Al2Pt8Ta (C2/m)
functional: r²SCAN
spectral reflectance R(λ) at 450 nm: 55 %
spectral reflectance R(λ) at 550 nm: 55 %
spectral reflectance R(λ) at 633 nm: 55 %
spectral reflectance R(λ) at 650 nm: 55 %

HfNbB4 (P6/mmm)
functional: r²SCAN
spectral reflectance R(λ) at 450 nm: 44 %
spectral reflectance R(λ) at 550 nm: 53 %
spectral reflectance R(λ) at 633 nm: 62 %
spectral reflectance R(λ) at 650 nm: 61 %

CrRh3S4 (P-43m)
functional: r²SCAN
spectral reflectance R(λ) at 450 nm: 47 %
spectral reflectance R(λ) at 550 nm: 56 %
spectral reflectance R(λ) at 633 nm: 49 %
spectral reflectance R(λ) at 650 nm: 47 %

InMg3 (P63/mmc)
functional: r²SCAN
spectral reflectance R(λ) at 450 nm: 85 %
spectral reflectance R(λ) at 550 nm: 83 %
spectral reflectance R(λ) at 633 nm: 82 %
spectral reflectance R(λ) at 650 nm: 82 %

MgPdZn (Cmcm)
functional: r²SCAN
spectral reflectance R(λ) at 450 nm: 55 %
spectral reflectance R(λ) at 550 nm: 69 %
spectral reflectance R(λ) at 633 nm: 77 %
spectral reflectance R(λ) at 650 nm: 78 %

AlAu2CaIn (P4/nmm)
functional: r²SCAN
spectral reflectance R(λ) at 450 nm: 65 %
spectral reflectance R(λ) at 550 nm: 72 %
spectral reflectance R(λ) at 633 nm: 72 %
spectral reflectance R(λ) at 650 nm: 71 %

Ru2ZrSi (Cmcm)
functional: r²SCAN
spectral reflectance R(λ) at 450 nm: 53 %
spectral reflectance R(λ) at 550 nm: 53 %
spectral reflectance R(λ) at 633 nm: 55 %
spectral reflectance R(λ) at 650 nm: 55 %

Al3CZr5 (P63/mcm)
functional: r²SCAN
spectral reflectance R(λ) at 450 nm: 51 %
spectral reflectance R(λ) at 550 nm: 50 %
spectral reflectance R(λ) at 633 nm: 53 %
spectral reflectance R(λ) at 650 nm: 55 %

Lu2Ta2O7 (Fd-3m)
functional: r²SCAN
spectral reflectance R(λ) at 450 nm: 8 %
spectral reflectance R(λ) at 550 nm: 6 %
spectral reflectance R(λ) at 633 nm: 21 %
spectral reflectance R(λ) at 650 nm: 20 %

Sr6ZnIn5 (Cmmm)
functional: r²SCAN
spectral reflectance R(λ) at 450 nm: 62 %
spectral reflectance R(λ) at 550 nm: 58 %
spectral reflectance R(λ) at 633 nm: 60 %
spectral reflectance R(λ) at 650 nm: 61 %

IrPd3Pt12 (P4/mmm)
functional: r²SCAN
spectral reflectance R(λ) at 450 nm: 73 %
spectral reflectance R(λ) at 550 nm: 77 %
spectral reflectance R(λ) at 633 nm: 79 %
spectral reflectance R(λ) at 650 nm: 79 %

Ga2SnZn3 (C2/m)
functional: r²SCAN
spectral reflectance R(λ) at 450 nm: 80 %
spectral reflectance R(λ) at 550 nm: 80 %
spectral reflectance R(λ) at 633 nm: 81 %
spectral reflectance R(λ) at 650 nm: 81 %

ordered BaGe1.5Si0.5 (Fmmm)
functional: r²SCAN
spectral reflectance R(λ) at 450 nm: 41 %
spectral reflectance R(λ) at 550 nm: 42 %
spectral reflectance R(λ) at 633 nm: 43 %
spectral reflectance R(λ) at 650 nm: 44 %

BiGa2La8 (C2/m)
functional: r²SCAN
spectral reflectance R(λ) at 450 nm: 59 %
spectral reflectance R(λ) at 550 nm: 62 %
spectral reflectance R(λ) at 633 nm: 63 %
spectral reflectance R(λ) at 650 nm: 64 %

InIr2NiZn2Zr3 (Amm2)
functional: r²SCAN
spectral reflectance R(λ) at 450 nm: 55 %
spectral reflectance R(λ) at 550 nm: 55 %
spectral reflectance R(λ) at 633 nm: 53 %
spectral reflectance R(λ) at 650 nm: 53 %

FePd5 (P-62m)
functional: r²SCAN
spectral reflectance R(λ) at 450 nm: 63 %
spectral reflectance R(λ) at 550 nm: 64 %
spectral reflectance R(λ) at 633 nm: 66 %
spectral reflectance R(λ) at 650 nm: 66 %

CuPtRhZr (Pmmm)
functional: r²SCAN
spectral reflectance R(λ) at 450 nm: 63 %
spectral reflectance R(λ) at 550 nm: 62 %
spectral reflectance R(λ) at 633 nm: 60 %
spectral reflectance R(λ) at 650 nm: 60 %

Mg2Pd5P (Pbam)
functional: r²SCAN
spectral reflectance R(λ) at 450 nm: 56 %
spectral reflectance R(λ) at 550 nm: 57 %
spectral reflectance R(λ) at 633 nm: 59 %
spectral reflectance R(λ) at 650 nm: 59 %

Cu2Y2Zn15 (R-3m)
functional: r²SCAN
spectral reflectance R(λ) at 450 nm: 60 %
spectral reflectance R(λ) at 550 nm: 51 %
spectral reflectance R(λ) at 633 nm: 55 %
spectral reflectance R(λ) at 650 nm: 57 %

Ca2Pt2Zn15 (R-3m)
functional: r²SCAN
spectral reflectance R(λ) at 450 nm: 63 %
spectral reflectance R(λ) at 550 nm: 67 %
spectral reflectance R(λ) at 633 nm: 74 %
spectral reflectance R(λ) at 650 nm: 75 %

VMnPd2 (P4/mmm)
functional: r²SCAN
spectral reflectance R(λ) at 450 nm: 66 %
spectral reflectance R(λ) at 550 nm: 59 %
spectral reflectance R(λ) at 633 nm: 57 %
spectral reflectance R(λ) at 650 nm: 57 %

Fe3MnRh4 (P4/mmm)
functional: r²SCAN
spectral reflectance R(λ) at 450 nm: 60 %
spectral reflectance R(λ) at 550 nm: 61 %
spectral reflectance R(λ) at 633 nm: 57 %
spectral reflectance R(λ) at 650 nm: 57 %

AgCo2Te4 (Fd-3m)
functional: r²SCAN
spectral reflectance R(λ) at 450 nm: 43 %
spectral reflectance R(λ) at 550 nm: 42 %
spectral reflectance R(λ) at 633 nm: 47 %
spectral reflectance R(λ) at 650 nm: 49 %

GeIr3Zr2 (R-3m)
functional: r²SCAN
spectral reflectance R(λ) at 450 nm: 48 %
spectral reflectance R(λ) at 550 nm: 53 %
spectral reflectance R(λ) at 633 nm: 54 %
spectral reflectance R(λ) at 650 nm: 55 %

AgMg4Pd5 (P4/mmm)
functional: r²SCAN
spectral reflectance R(λ) at 450 nm: 54 %
spectral reflectance R(λ) at 550 nm: 62 %
spectral reflectance R(λ) at 633 nm: 65 %
spectral reflectance R(λ) at 650 nm: 65 %

AuBaGaSr (Amm2)
functional: r²SCAN
spectral reflectance R(λ) at 450 nm: 41 %
spectral reflectance R(λ) at 550 nm: 45 %
spectral reflectance R(λ) at 633 nm: 49 %
spectral reflectance R(λ) at 650 nm: 51 %

Pd2Sn2Sr (C2/m)
functional: r²SCAN
spectral reflectance R(λ) at 450 nm: 39 %
spectral reflectance R(λ) at 550 nm: 59 %
spectral reflectance R(λ) at 633 nm: 59 %
spectral reflectance R(λ) at 650 nm: 59 %

CaGe2Ru (P21/m)
functional: r²SCAN
spectral reflectance R(λ) at 450 nm: 47 %
spectral reflectance R(λ) at 550 nm: 45 %
spectral reflectance R(λ) at 633 nm: 45 %
spectral reflectance R(λ) at 650 nm: 46 %

AgBi3O6 (Cmc21)
functional: r²SCAN
spectral reflectance R(λ) at 450 nm: 21 %
spectral reflectance R(λ) at 550 nm: 16 %
spectral reflectance R(λ) at 633 nm: 22 %
spectral reflectance R(λ) at 650 nm: 21 %

GeSb2Ti5 (I4/mcm)
functional: r²SCAN
spectral reflectance R(λ) at 450 nm: 45 %
spectral reflectance R(λ) at 550 nm: 43 %
spectral reflectance R(λ) at 633 nm: 46 %
spectral reflectance R(λ) at 650 nm: 47 %

Al3Zn (Cmmm)
functional: r²SCAN
spectral reflectance R(λ) at 450 nm: 88 %
spectral reflectance R(λ) at 550 nm: 87 %
spectral reflectance R(λ) at 633 nm: 83 %
spectral reflectance R(λ) at 650 nm: 82 %

VMo4 (C2/m)
functional: r²SCAN
spectral reflectance R(λ) at 450 nm: 56 %
spectral reflectance R(λ) at 550 nm: 59 %
spectral reflectance R(λ) at 633 nm: 59 %
spectral reflectance R(λ) at 650 nm: 60 %